DFT-r2SCAN run on CuO (space group P42/mmc) finished: transport spin polarization for the optimal current direction = 0.00 %, largest altermagnetic band splitting = 0.00 eV, average altermagnetic spin splitting = 0.000 eV, energy of the lowest non-altermagnetic order relative to the lowest altermagnetic order = -15.4 meV per magnetic atom
r2SCAN+U run on La2TbTiO6 (space group P21/m, monoclinic) (remark: 4f moments left out) finished: largest atom-resolved magnetic moment = 0.67 μB, saturation magnetization = 0.00 T, energy by which FM order is favored over the best competing order = -9 meV per magnetic atom
r2SCAN+rVV10 run on B2O2S (space group P21, monoclinic) finished: magnetic moment = 0.00 μB/atom
r2SCAN+U run on CuCoF3 (space group R-3c, rhombohedral) finished: atomic volume = 11.5 Å3/atom
r2SCAN+rVV10 run on Ni2Cu7Ge3P10 (space group P1, triclinic), nonmagnetic calculation finished: ΔEf = -0.13 eV per atom
DFT-r2SCAN run on Al6Ge (space group R-3, rhombohedral) finished: ΔEf = 0.09 eV per atom
DFT-r2SCAN run on Au3IrOF4 (space group C2) finished: ΔEf = -0.92 eV per atom
DFT-HSE06 run on CdTiN2 (space group I41/amd) finished: calculated energy gap = 0.80 eV